[DFT-PBEsol] Re2AlB2 (110) surface (No. 65), 5.9 Å slab: D(E) averaged from about 0.2 eV below to about 0.2 eV above E_F = 0.806 states/eV per atom
[DFT-PBEsol] NiSi, (010)-oriented film, approximately 10 Å thick, with Co on the outermost Ni sites: D(E) averaged from about 0.2 eV below to about 0.2 eV above E_F = 0.412 states/eV per atom, spin polarization near the Fermi level = -31.19 %, largest local spin magnetic moment μ_spin = 0.296 μ_B
[PW91] GaSn, (100) film, about 11 Å thick, with Pb for the outermost Sn: D(E) averaged from about 0.2 eV below to about 0.2 eV above E_F = 0.556 states/eV per atom
[DFT-PBEsol] CoPtSi4 (R-3m), (11-20) surface, 3.9 Å film: D(E) averaged from about 0.2 eV below to about 0.2 eV above E_F = 0.435 states/eV per atom
[DFT-r2SCAN] LaGeSn (100) surface (No. 119), 4.3 Å slab: D(E) averaged from about 0.2 eV below to about 0.2 eV above E_F = 0.529 states/eV per atom
[DFT-PBE] Ta3Ge4Si2 (C222), (001) surface, 6.7 Å film: D(E) averaged from about 0.2 eV below to about 0.2 eV above E_F = 0.979 states/eV per atom
[DFT (LDA)] hcp Ag (No. 194): D(E) averaged from about 0.2 eV below to about 0.2 eV above E_F = 0.283 states/eV per atom, average band velocity magnitude at E_F = 13.15 10⁵ m/s
[DFT-PBE] PtAu (110) surface (No. 123), 6.0 Å slab (remark: doubtful: the k-mesh, or the interpolation on it, may be too coarse): D(E) averaged from about 0.2 eV below to about 0.2 eV above E_F = 0.936 states/eV per atom